DFT results

| Formula | Symmetry | Case | Functional | Remark | Result |
|---|---|---|---|---|---|
| orthorhombic NbW2Mo4 | Fmmm | (110) face, slab thickness = 5.1 Å | PET-MAD-S 1.6 (machine-learned potential) | - | surface energy 3.2 J/m2 |
| monoclinic Mg2RuCoSb2 | C2/c | point defect Fe_Co, site fraction 1/4 | HSE06 | doubtful: it includes the strain energy of another functional's geometry | substitutional energy -1.0 eV |
| tetragonal ZrNi2Si2 | P4/nmm | - | mBEEF | - | near-Fermi-level density of states (DOS, window half-width ≈ 0.4 eV) 0.453 states/eV per atom |
| tetragonal Fe4Pt5Pd | P4/mmm | point defect Ni_Fe (site 2 of 2), 25% Ni doping | MS-B86bl | - | near-Fermi-level density of states (DOS, window half-width ≈ 0.4 eV) 0.868 states/eV per atom; electron spin polarization in an energy window around EF -37.10 %; total spin moment ms of the cell 12.24 Bohr magnetons; highest spin magnetic moment among all atomic sites 3.183 Bohr magnetons |